{"compound": "BiRh2Te2", "space_group": "P63/mmc", "method": "r2SCAN+rVV10", "DOS(EF) (with SOC) [per eV per atom]": 0.41}
{"compound": "La8SiSb5", "space_group": "I-4", "method": "r2SCAN+rVV10", "number of electrons in occupied 5s states per Sb atom": 1.5, "barycentre of the filled part of the Sb 5s band referenced to the Fermi energy [eV]": -9.27, "number of electrons in occupied 5p states per Sb atom": 3.6, "barycentre of the filled part of the Sb 5p band referenced to the Fermi energy [eV]": -2.55}